Simulation summary

Crystal & Space group & Case & Functional & Remark & Result & observed \\
\hline
gallium(III) arsenide & - & (110) slab, ca. 10 Å thick & PBE & - & valence band maximum below the vacuum level 4.94 eV & - \\
(010) AgGaSeTe surface & No. 9 & film 12.9 angstroms in thickness & HSE06@PBE & - & computed direct band gap 1.874 eV & - \\
(001) delta′-dititanium nitride surface & - & film 8.8 angstroms in thickness & PBEsol & - & workfunction 3.62 eV & - \\
(110) CsCl-type potassium chloride surface & - & film 8.1 angstroms in thickness & PBE+D4 & - & surface energy γ 0.27 J/m² & KCl (Fm-3m): surface energy 0.11 J/m² (298 K) \\
ordered In$_{1.5}$Ga$_{0.5}$S$_3$ & No. 146 & - & HSE06 & - & computed widest band gap in the vicinity of the Fermi level 1.496 eV; computed E$_{LUMO}$ − E$_{HOMO}$ 1.496 eV & - \\
SrCaPbSnO6 & Cm & - & LAK & - & directional harmonic mean hole mass ⟨1/m$_h$*⟩⁻¹ 1.691 mₑ & - \\
(100) zirconium oxide surface & No. 137 & film 7.2 angstroms in thickness & PBEsol & doubtful: it includes the strain energy of another functional's geometry & surface energy γ 1.06 J/m² & ZrO2 (tetragonal, P42/nmc): mean surface energy 0.9 J/m² (powder, nanostructure, surface enthalpy, nanocrystalline, area from XRD crystallite size, oxide melt solution calorimetry) \\
RuCoSi$_2$ & - & (001) slab, ca. 9 Å thick & PBE & - & electronic DOS in a window of about ±0.2 eV centered on the Fermi energy 0.472 states/eV per atom & - \\
SnSi$_3$CGe$_3$ & No. 1 & neutral missing Si atom (site 3 of 3), 32-atom supercell & mBJ & doubtful: the moment doesn't fit the electron count, so bands are partly filled on this k-mesh & cell spin magnetic moment 1.576 μ_B; largest on-site spin moment 0.383 μ_B & - \\
(100) WMo$_5$ surface & No. 12 & film 15.4 angstroms in thickness & r²SCAN & - & electronic DOS in a window of about ±0.2 eV centered on the Fermi energy 0.596 states/eV per atom & - \\
PbSnSeTe & No. 160 & - & PET-MAD-S 1.6 (machine-learned potential) & - & volume 31.3 A^3/atom & - \\
Zn$_3$STe$_2$ & No. 119 & - & PBE & - & lowest optical phonon frequency at Γ (imaginary shown as negative) 51.11 cm⁻¹ & - \\
CrNiAs & P-62m & Si substituting for As (next to 3 Cr and 6 Ni), 1 in 9 & PBE & - & electronic DOS in a window of about ±0.4 eV centered on the Fermi energy 0.613 states/eV per atom; spin polarization near the Fermi level 23.21 %; cell spin magnetic moment 26.27 μ_B; largest on-site spin moment 2.724 μ_B & - \\
MgAl$_7$ & No. 166 & Ag incorporated on the Mg sublattice, 1 out of 4 & PBEsol & - & electronic DOS in a window of about ±0.4 eV centered on the Fermi energy 0.396 states/eV per atom & - \\
Na2TeO3 & P-3 & - & LDA & doubtful: it includes the strain energy of another functional's geometry & E$_{form}$ -1.70 eV atom⁻¹ & Na2TeO3 (P21/c): formation enthalpy -1003 kJ/mol, or -1.733 eV/atom \\
BeGePAs & R3m & (11-20) surface, 9.4 Å film & BLYP & - & CBM depth below vacuum 4.67 eV & - \\
(11-20) ordered In$_{0.8}$Al$_{0.2}$As$_{0.4}$Sb$_{0.6}$ surface & No. 160 & film 4.5 angstroms in thickness & r²SCAN & - & computed direct band gap 1.807 eV & - \\
Pb & Fm-3m & - & MACE-MPA-0 (machine-learned potential) & - & polycrystalline longitudinal elastic wave velocity v$_l$ 2.216 km s⁻¹; transverse wave speed c$_T$ in a polycrystalline solid 0.947 km s⁻¹; Θ$_D$ (elastic) 101.2 K & longitudinal speed of sound 2.2 km/s (approximate), transverse speed of sound 700 m/s (293 K), Debye temperature 88 K (fcc, 298 K) \\
ordered Ta$_{0.5}$Nb$_{0.5}$W & No. 10 & neutral missing Nb atom, 32-atom supercell & PBEsol & - & electronic DOS in a window of about ±0.4 eV centered on the Fermi energy 0.700 states/eV per atom & - \\
In2O3 & C2/m & - & r2SCAN+D3(BJ) & - & computed bandgap 1.28 eV & In2O3 (bixbyite): band gap 2.7 eV (approximate, at zone centre, ARPES) \\
cubic Laves phase TiCo$_2$ & - & Mn incorporated on the Ti sublattice, 1 out of 8 & PBEsol & - & lattice constant a 6.531 Å; ⟨d$_{NN}$⟩ (dopant site, 16-fold coordination) 2.717 Å; relative change in mean atomic volume -0.684 % & - \\
Sn$_3$S$_2$Se$_4$ & No. 8 & ultrathin sheet, number of layers: 1 & optB88-vdW & doubtful: it includes the strain energy of another functional's geometry & E$_{form}$ -0.31 eV atom⁻¹ & - \\
ordered Sb$_2$Se$_{0.5}$S$_{2.5}$ & No. 8 & ultrathin sheet, 3-layer slab & PBE+D3 & - & computed direct band gap 0.237 eV & - \\
Ca$_2$NI & No. 166 & - & r²SCAN & doubtful: it includes the strain energy of another functional's geometry & E$_{form}$ -1.44 eV atom⁻¹ & - \\
(11-20) NbMoCN surface & No. 156 & film 7.3 angstroms in thickness & PBE & - & surface energy γ 2.46 J/m² & - \\
(110) CsCl-type CoFe surface & - & film 8.0 angstroms in thickness & PBE & - & surface energy γ 2.28 J/m² & - \\
(001) rutile hafnium dioxide surface & - & film 4.8 angstroms in thickness & HSEsol & - & valence band maximum below the vacuum level 5.89 eV & - \\
ordered In$_{0.75}$Ga$_{0.25}$Te$_{0.5}$Se$_{0.5}$ & No. 156 & As incorporated on the Te sublattice (next to 3 Ga), 1 out of 8 & PET-OMat-S+D3(BJ) (machine-learned potential) & - & substitutional energy 0.69 eV & - \\
α-beryllia & - & - & PBE & - & static relative permittivity 7.3 & static permittivity 6.5 (298 K) \\
chalcopyrite zinc germanium arsenide & - & - & PBE & - & lattice constant a 5.751 Å; cell length c 11.36 Å & a = 5.672, c = 11.153 Å (chalcopyrite, 298 K) \\
ordered Hf$_{0.5}$Zr$_{0.5}$Se$_{1.5}$Te$_{0.5}$ & No. 6 & In incorporated on the Zr sublattice, 1 out of 4 & SevenNet-l3i5 (machine-learned potential) & doubtful: it includes the strain energy of another functional's geometry & substitutional energy 2.74 eV & - \\
Nb$_3$Sb & No. 131 & Zr incorporated on the Nb sublattice (site 1 of 2), 1-in-24 doping, with -2.4% equibiaxial strain parallel to (001) & MACE-MPA-0 (machine-learned potential) & - & substitutional energy 0.13 eV & - \\